Computed values

compound	theory	remark	result	measured
Rh (100)/cubic PbTiO3 (100)	r²SCAN+rVV10	this method failed a lab check: work of separation	interface separation energy 2.68 J m-2	-
Ni(001) on SiC(10−10) (4H structure)	r²SCAN+rVV10	this method failed its lab check	work of interfacial separation per unit area 3.57 J m-2; work of adhesion (lesser of the work of separation and twice the metal surface energy) 3.57 J m-2; contact angle (CA) 77 degrees	Ni on SiC: work of adhesion 2.033 J/m² (ceramic, 1773 K, liquid metal with 33.3 at% Si, reaction-bonded SiC, sessile drop contact angle)